Simulation summary

Within DLPNO-CCSD(T)/CBS//B3LYP-D4 plus ωB97M-V/SMD solvation, the aqueous cleavage of the Si-Si bond of Si(SiH3)(OH)F-SiH3 (a cluster model of silicon) by HF (3 further explicit waters, etchant at 1 mol/L, associative path) (remark: this method missed its lab check; in ωB97M-V/SMD it lies below a neighboring minimum, so is no barrier from that side) is found to have a Gibbs free energy of TS3 (H transfer) relative to the separated reactants at 25 °C of 62.8 kJ/mol.